Computed values

| Crystal | Case | Theory | Remark | Result |
|---|---|---|---|---|
| P in place of one Al atom 2.1 Å below the Al/Ni-terminated NiAl(110) surface | - | rev-vdW-DF2 | - | P height above the topmost atoms of the clean surface -2.14 angstrom; displacement Δr of P from its nominal lattice site 0.01 angstrom; distance between P and the closest Ni atom 2.27 angstrom; Bader effective charge of P -0.37 e; maximum host-atom displacement 0.15 angstrom |
| InGaZnO₄ (amorphous) | Zn atom (bonded to 5 O; 3.91 Å from the defect) at an O vacancy holding one H (charge +1; as H on metal; the missing O was bonded to 2 In and 1 Ga; nearest metals Ga at 1.8 Å, In at 2.2 Å, In at 3.0 Å, Ga at 3.7 Å and Ga at 3.7 Å) | HSE06 on r2SCAN geometries | such values missed their lab check; a learned potential made the glass | C_Q(⁶⁷Zn) 15.3 MHz |
| amorphous hydrogenated silicon carbonitride (a-SiCN:H) containing 21 at.% hydrogen (Si₄₆N₃₂C₂₆H₂₈ model) | reaction Si-C + NH3 → Si-NH2 + H-C of one molecule with one Si-C bond, at the bond with the lowest transition state found | r2SCAN on r2SCAN+rVV10 geometries | barely checked against measurements; the glass is a bond-switching model; this glass's gap and easiest reactions may be those of defects; probably about 0.2 eV too low, to judge by coupled cluster on molecules | ΔE‡ relative to the molecule's lowest minimum beside the bond 0.62 eV |
| NH₂/OH/NH-terminated a-Si₂N₂O (1.7, 3.4 and 3.4 groups/nm², respectively) | etch step (*NH)2(*O)SiF + HF(g) + NH3(g) → (*NH)(*O)SiF2 + *NH2 + NH3(g) (HF breaking the Si-N back bond, with NH3 as the proton's relay), at the Si that starts bonded to F at 1.59, O at 1.64, N at 1.69 and N at 1.71 Å, whose 1.71 Å bond breaks, 1.18 nm² cell | r2SCAN+rVV10 | its edge-sharing tetrahedra may be unusually reactive; one patch of a glass that a learned potential made; one site of one small amorphous model; the surface is metastable, as it has a lower form | calculated gap between the highest occupied and lowest unoccupied levels of the thin slab, surface states included, after the step and loss of any gaseous product 4.40 eV |